K$_2$MoO$_4$ in C2/m by r2SCAN meta-GGA => maximum polar LO phonon wavenumber 912 cm^-1
BaPtF in R-3m, absolute temperature 300 K by r2SCAN meta-GGA => lattice thermal conductivity along the a axis 8.0 W m-1 K-1, LTC along the b-axis 8.0 W m-1 K-1, phonon thermal conductivity parallel to c 3.0 W m-1 K-1
NaFeO$_2$ in Pna2$_1$, absolute temperature 600 K by r2SCAN+U => lattice thermal conductivity along the a axis 3.4 W m-1 K-1, LTC along the b-axis 4.1 W m-1 K-1, phonon thermal conductivity parallel to c 4.1 W m-1 K-1
CuNb3O8 in P21/c by HSE06 + spin-orbit coupling (remark: The electrons are so heavy that they may hop rather than move in bands, which the calculation assumes) => 900 K intrinsic carrier concentration 3.7e+16 cm⁻³
CdBeO2 in I-42d by r2SCAN meta-GGA => single-axis rms displacement u$_{rms}$ (Cd, 0 K) 0.039 Å, single-axis rms displacement u$_{rms}$ (Be, 0 K) 0.058 Å, single-axis rms displacement u$_{rms}$ (O, 0 K) 0.053 Å
TiPdPtAu in I-4m2 by PBEsol + spin-orbit coupling => transition temperature T$_c$ calculated with μ* set to 0.10 0.00 K, transition temperature T$_c$ calculated with μ* set to 0.16 0.00 K
Pr$_3$SbO$_7$ in Cmcm by r2SCAN meta-GGA (remark: has imaginary modes) => high-frequency relative permittivity 4.17, n 2.04, birefringence 0.031, sub-bandgap reflectance 0.117, α$_{el}$ 19.8 Å³ per formula unit, maximum polar LO phonon wavenumber 711 cm^-1
BaY$_2$Si$_3$O$_{10}$ in P2$_1$/m, mobile electrons by HSE06 + spin-orbit coupling => thermoelectric power at room temperature and a carrier density of 1e+18 cm⁻³ -393 uV/K, thermoelectric power at room temperature and a carrier density of 1e+19 cm⁻³ -203 uV/K, thermoelectric power at room temperature and a carrier density of 1e+20 cm⁻³ -67 uV/K
Ca5P8 in C2/m by r2SCAN + spin-orbit coupling => σ/τ in the direction of maximum conductivity at zero doping and T = 900 K 0.0029 ×10¹⁸ per Ω m s, undoped σ/τ along the second-best conducting axis at 900 K 0.0028 ×10¹⁸ per Ω m s, undoped σ/τ along the least conducting axis at 900 K 0.00055 ×10¹⁸ per Ω m s
Ca$_2$NCl in R-3m, absolute temperature 600 K by r2SCAN meta-GGA => phonon thermal conductivity (κ$_{ph}$) 3.4 W m-1 K-1, isotope-pure lattice thermal conductivity (LTC) 3.5 W m-1 K-1, κ$_{lat}$ (grain size 100 nm) 3.0 W m-1 K-1, phonon thermal diffusivity 1.6 mm²/s, constant-volume heat capacity 2.12 MJ/(m³ K), heat-capacity-weighted mean anharmonic linewidth relative to frequency (%) 4.7
YWN$_3$ in R3c, mobile electrons by HSE06 + spin-orbit coupling => maximum power factor divided by relaxation time at room temperature 24 ×10¹⁰ W/(m K² s), maximum power factor divided by relaxation time at 600 K 45 ×10¹⁰ W/(m K² s), maximum power factor divided by relaxation time at 900 K 63 ×10¹⁰ W/(m K² s)
InP in P4$_2$/mnm by r2SCAN+rVV10 and r2SCAN => frequency of the most intense IR-active phonon 267 cm^-1, intensity of the strongest IR band 267 km/mol, infrared intensity sum 736 km/mol, maximum polar LO phonon wavenumber 359 cm^-1; vs lab value: InP (F-43m): zone-centre LO phonon = 345 cm⁻¹ (bulk reference value)